DFT results

Formula  Space group  Method  Energy of mixing from ZnSnAs2 and ZnGeAs2 in the I-42d structure [meV/atom]
Zn$_2$SnGeAs$_4$  I-4  PBEsol+D3  4.972